Calculated properties

At the r2SCAN meta-GGA level, CaMn₂As₂ [P3̄m1] shows a formation energy per atom of -0.92 eV/atom.